Simulation summary

According to r²SCAN-D4//ωB97X-D3(BJ), the gas-phase dissociative ionization e⁻ + Sn(NHMe)(NEtMe) → Sn(NEtMe)⁺ + NHMe + 2 e⁻ (remark: not checked against measurements) has a thermochemical threshold energy at 0 K of 8.87 eV.
According to HSE06-D3(BJ)//r²SCAN+rVV10, the reaction N-H* + AlMe2(OiPr) → N-AlMe2* + iPrOH (first ligand exchange) on β-Si3N4(0001) with respective NH2 and NH surface densities of 6.0 and 6.0 nm⁻² (1.50 nm² cell) has a theoretical gap of the thin slab with its surface states (before the step) of 4.14 eV, a highest occupied level of the slab (before the step, relative to vacuum) of -4.87 eV, a lowest unoccupied level of the slab (before the step, relative to vacuum) of -0.73 eV, a theoretical gap of the thin slab with its surface states (at the transition state) of 4.25 eV, a theoretical gap of the thin slab with its surface states (after the step, with any gaseous product gone) of 4.12 eV and a highest occupied level of the slab (after the step, with any gaseous product gone, relative to vacuum) of -5.02 eV.
At the PBEsol + Boltzmann transport with a constant relaxation time level, SrAl2 (Imma, no. 74) (r2SCAN structure, axes a < c < b) (remark: the same calculation in r2SCAN missed its lab check on Hall coefficients for a constant mean free path; a component's sign depends on the scattering that is assumed; so anisotropic that a polycrystal's value can lie far from the mean) shows an ordinary weak-field Hall coefficient at 295 K (negative if electron-like) (field along a) of 1.65 ×10⁻¹⁰ m³/C, an ordinary weak-field Hall coefficient at 295 K (negative if electron-like) (field along b) of 13.6 ×10⁻¹⁰ m³/C, an ordinary weak-field Hall coefficient at 295 K (negative if electron-like) (field along c) of 1.57 ×10⁻¹⁰ m³/C and an ordinary weak-field Hall coefficient at 295 K (negative if electron-like) (averaged over directions) of 5.60 ×10⁻¹⁰ m³/C.
At the rev-vdW-DF2 with HSE06 band edges level, a Cu_Ti center in rutile (titanium dioxide) (with the pure elements as reservoirs) (remark: not checked against measurements) shows a formation energy with Fermi level in mid gap of 8.09 eV and a most stable charge with Fermi level in mid gap of -2 e.